Task: estimate the scalar-relativistic r2SCAN result for a pair of neutral Mg and Ni atoms in vacuum (lowest electronic state found, spin-unrestricted).
Answer: ⟨S²⟩(R = 0.45 Å) 0.00, ⟨S²⟩(R = 0.5 Å) 0.00, ⟨S²⟩(R = 0.6 Å) 2.01, ⟨S²⟩(R = 0.7 Å) 2.01, ⟨S²⟩(R = 0.8 Å) 2.00 and ⟨S²⟩(R = 0.9 Å) 2.00

Task: estimate the r2SCAN+rVV10 result for an m-HfO2 (-111) slab in vacuum (P21/c, 6 cation layers) (bare) (remark: not checked against measurements).
Answer: cation layer 1–2 spacing (surface layer = 1, avg. of both sides) 3.149 Å, cation layer 2–3 spacing (surface layer = 1, avg. of both sides) 3.137 Å and cation layer 3–4 spacing (surface layer = 1, avg. of both sides) 3.137 Å